Computed values

1. P63mc BeO(10-10) on Fm-3m GeTe(100): r²SCAN+rVV10 work of separation W_sep 0.51 J/m², shortest interfacial contact distance 2.72 Å, interface dipole potential 0.11 eV
2. aluminum(111)/tantalum hemicarbide (01-11): r²SCAN+rVV10 work of separation W_sep 3.02 J/m², shortest interfacial contact distance 2.25 Å, work function difference (film minus the substrate) -0.52 eV
3. R-3m PdCoO2(0001) on P213 RuSi(100): r²SCAN+rVV10 shortest interfacial contact distance 2.34 Å, interface dipole potential -0.08 eV
4. vanadium pentoxide (001)/xenon(100): r²SCAN+rVV10 work of separation W_sep 0.10 J/m², shortest interfacial contact distance 3.35 Å, interface dipole potential 0.07 eV
5. Mn_Al or Mn_Ga at the AlAs/GaAs(001) interface, 1.56 × 10¹⁴ atoms per square centimeter: HSE06 segregation energy from bulk GaAs 0.03 eV, segregation energy from bulk AlAs -0.09 eV, dopant energy in bulk AlAs relative to bulk GaAs 0.11 eV
6. scandium digermanide (010)/CaGe₂O₅(010): r²SCAN+rVV10 shortest interfacial contact distance 1.95 Å, interface dipole potential -1.62 eV
7. Ni(111) on ZrSiO4(101) (zircon structure): r²SCAN+rVV10 with HSE06 band edges barrier height Φ_Bn 3.02 eV
8. film of tungsten on cadmium sulfide (0001): r²SCAN with HSE06 band edges (remark: this method failed a lab check: a barrier's change between two contacts on one III–V crystal; this method failed a lab check: a barrier's change between two nitrides or other such compounds on Si or Ge) barrier height Φ_Bn -0.17 eV, barrier height Φ_Bp 2.34 eV
9. PtSb(10-10)/PtSn(10-10): r²SCAN+rVV10 work of separation W_sep 2.17 J/m², shortest interfacial contact distance 2.73 Å, work function difference (film minus the substrate) 0.08 eV
10. palladium monosilicide (011) contact on YCuO₂(10-10): r²SCAN+rVV10 with HSE06 band edges (remark: this method failed a lab check: a barrier's change between two metals on one substrate) barrier height Φ_Bn 1.40 eV, barrier height Φ_Bp 2.53 eV
11. tin(100)/potassium tantalate (110) interface: r²SCAN+rVV10 (remark: this method failed a lab check: a work of adhesion's change between two substrates) work of separation W_sep 0.52 J/m², W_adh (upper limit 2 × metal surface energy) 0.52 J/m², equilibrium wetting angle θ_eq 97 degrees
12. Ti₂AlN(0001)/bismuth telluride (0001): r²SCAN+rVV10 (remark: this method failed a lab check: work of separation) work of separation W_sep 2.26 J/m²